r²SCAN predicts that an In atom (bonded to 4 O and 1 H; to 5 O without the defect; 1.87 Å from the defect) at interstitial H (charge -1; as H on metal; nearest metals Zn at 1.6 Å, In at 1.9 Å, Zn at 2.7 Å, Zn at 3.0 Å and Zn at 3.1 Å) in amorphous In-Zn oxide (In:Zn = 1:3) (remark: such values missed their lab check, which had only other elements; a learned potential made the glass; usually not the lowest form at this charge) has a C_Q(¹¹⁵In) of -50 MHz and a η (EFG) of 0.85.
rev-vdW-DF2 on r²SCAN+rVV10 geometries gives the reaction Si-N + HBr → Si-Br + H-N of one molecule with one Si-N bond in silicon-rich a-SiN:H ([H] = 13 at.%, cell composition Si₅₂N₅₆H₁₆) (one representative scissile bond of 1.75 Å making angles of 108° and 133° at N, first shells: 1 H and 3 N around the attacked Si, 3 Si around the leaving N) (remark: barely checked against measurements; the glass is a bond-switching model; probably about 0.2 eV too low, to judge by coupled cluster on molecules; the highest of 2 saddles) an E(TS) − E(free molecule) − E(empty glass) of 2.12 eV and a barrier to reaction from the molecule's energetically most favourable state beside the bond of 0.48 eV.
DD-r²SCAN gives Sr(Hf) in orthorhombic hafnium(IV) oxide (HfO₂) [Pca2₁, no. 29] (spin-polarized, total moment 1 μB at charge state +1 and 0 μB at charge state 0) (remark: the same atoms are lower as another defect; such values missed their lab check) an accepting-mode phonon energy ħΩ for charge state +1, along the +1/0 configuration coordinate of 28 meV, a Franck–Condon energy E_FC in final charge state 0, from the ground-state geometry of initial charge state +1 of 1.45 eV, a Huang–Rhys factor S for relaxation in charge state 0 from the geometry of charge state +1 of 43, an accepting-mode phonon energy ħΩ for charge state 0, along the +1/0 configuration coordinate of 30 meV and an emission linewidth at 0 K for electron capture by the +1 charge state of 0.57 eV.
r²SCAN+rVV10 predicts that antipolar orthorhombic (Pbca) ZrO2 with N on 1.56% of the anion sites and H on 1.56% of the anion sites (stress-free, Zr32O62NH cell) (remark: not checked against measurements) has a total energy difference with respect to the polar Pca2_1 polymorph of -12.7 meV per formula unit.
dielectric-dependent r²SCAN hybrid on r²SCAN geometries predicts that interstitial Zn at the As core of the Lomer edge dislocation in cubic gallium monoarsenide (GaAs) [F4̄3m, no. 216] (Burgers vector 1/2⟨110⟩, line along ⟨110⟩, glide plane (001), core structure: 5/7 ring, one defect per 16.0 Å of line) (remark: the same calculation in r2SCAN missed its lab check in Si; may be much too strong, as the cell's other dislocations add to the shear; the crystal between the cell's cores is strongly sheared) has an E_b to the dislocation, attraction positive, E_F − E_VBM = 47% of E_g, q = 0 at the core and +2 in the bulk of 1.20 eV.
r²SCAN+rVV10//rev-vdW-DF2 gives the reaction Pt(MeCp)(CH3)3(g) + 41/2 O3(g) → Pt(s) + 9 CO2(g) + 11/2 H2(g) + 41/2 O2(g) + 5/2 H2O(g) (remark: this method missed its lab check, putting depositions too far uphill) a reaction energy (electronic) of -77.79 eV, a reaction free energy at 200 °C with each gas at 1 bar of -88.57 eV, a reaction free energy at 300 °C with each gas at 1 bar of -90.70 eV and a reaction free energy at 400 °C with each gas at 1 bar of -92.80 eV.
PBEsol on r²SCAN geometries predicts that one impact of a neutral 15 eV Ar atom on bare a-Al₂O₃ surface (normal-incidence trajectory aimed 0.1 Å off the highest atom (O), 0.10 Å from O at the top and 1.49 Å from Al at depth 0.5 Å below the top, slab at 0 K, at the moment the force on the projectile is greatest) (remark: not checked against measurements; one trajectory, not a mean; a learned potential made the glass) has an E_pot relative to the resting slab plus the isolated projectile of 5.13 eV.
PBEsol gives Y(In) in bixbyite diindium trioxide (+2 charge state, on the C2 indium site) a smallest eigenvalue of the on-site force-constant matrix of Y of 15.0 eV/Å², a middle eigenvalue of the on-site force-constant matrix of Y of 19.3 eV/Å² and an Y self-force constant along the stiffest principal axis of 23.7 eV/Å².